Within harmonic transition-state theory on rev-vdW-DF2, the surface step Rh(acac)(CO)₂* → Rh(acac)(CO)* + CO* on B-precovered Rh(211) (11.2 B/nm²) (1.78 nm² cell, acac: acetylacetonate) (remark: this method missed its lab check on clean surfaces' barriers; the surface itself rearranges; may be too fast, as any rise to the separated fragments isn't counted) is found to have a log10 of the forward rate constant in s⁻¹ (200 °C) of 11.3, a log10 of the forward rate constant in s⁻¹ (300 °C) of 11.7, a log10 of the forward rate constant in s⁻¹ (400 °C) of 11.9 and a log10 of the reaction probability per collision from the gas (300 °C) of 0.0.
the reaction Ru(CH2CHCHCH2)(PhEt)* → Ru(CH2CHCCH2)(PhEt)* + H* on Ru(10-15) precovered with 1.2 PhEt per nm² (1.69 nm² cell, PhEt: ethylbenzene) was studied in harmonic transition-state theory on optB88-vdW//rev-vdW-DF2 (remark: the same calculation in rev-vdW-DF2 missed its lab check on clean surfaces' barriers; an adsorbate's ring lies on the surface, and has nearly left its metal; may be too fast, as any rise to the separated fragments isn't counted), where its log10 of the forward rate constant in s⁻¹ (200 °C) equals 6.3, its log10 of the forward rate constant in s⁻¹ (300 °C) equals 7.6 and its log10 of the forward rate constant in s⁻¹ (400 °C) equals 8.5.